DFT results

We ran r2SCAN ΔSCF on a Ga atom (neighbours O at 1.85, 1.87 and 1.93 Å; H at 1.57 Å; nearest metal Zn at 3.00 Å; 1.57 Å from the defect) at an O vacancy holding one H (charge -1; as H on metal; the missing O was bonded to 2 In, 1 Ga and 1 Zn; nearest metals In at 1.9 Å, Ga at 1.9 Å, Zn at 2.0 Å, In at 2.7 Å and Ga at 3.6 Å) in a-InGaZnO4 (cooling rate 270 K/ps) (remark: not checked against measurements; a learned potential made the glass; it may ionize in a larger cell; metals trap two of the electrons, and in HSE06 such forms are almost never as stable as charge +1; without the cell's charged background, about 0.2 eV higher per unit of positive charge) and found that its Ga 2p core-level shift (CLS) from the mean Ga binding energy in the pristine film is 0.07 eV.